DFT results

1. Ba3NI3 (space group C2/m): r2SCAN+rVV10 mean Bader charge (Ba) 1.40 e, mean Bader charge (N) -1.80 e, mean Bader charge (I) -0.80 e
2. Ca2Ir3PdSi4 (space group P-4m2): r2SCAN meta-GGA mean Bader charge (Ca) 1.42 e, mean Bader charge (Ir) -2.00 e, mean Bader charge (Pd) -0.70 e, mean Bader charge (Si) 0.97 e